Computed values

According to rev-vdW-DF2, MgGeO3 (Pmma) (remark: doubtful) has an energy per atom referenced to the R-3 structure of 80.92 meV atom⁻¹.

According to DFT-PBEsol, zinc metagermanate (Amm2) has an energy per atom referenced to the R-3 structure of 83.24 meV atom⁻¹.

According to DFT-PBEsol, Sr2LaNbO6 (I4/m) has an energy per atom referenced to the R-3 structure of 28.16 meV atom⁻¹.

According to PET-MAD-S 1.6+D3(BJ) (machine-learned potential), potassium hexafluorotantalate (Fm-3m) has an energy per atom referenced to the R-3 structure of 0.37 meV atom⁻¹.